1. Sc2SeO6 in P212121, orthorhombic, temperature: 300: Boltzmann equation in the hybrid HSE06 average lattice thermal conductivity at 300 K from the Boltzmann transport equation (HSE06) 2.87 W/m·K, κ_L along the lowest-κ direction at 300 K (HSE06, BTE) 2.65 W/m·K, ratio of κ_L along the most conductive direction to that along the least conductive at 300 K (Boltzmann transport, HSE06) 1.14, mode-averaged relative phonon linewidth ⟨Γ/ω⟩ (HSE06 + BTE, 300 K) 2.13 %, wave-like tunneling fraction of κ_L at 300 K from the Boltzmann transport equation with HSE06 19.81 %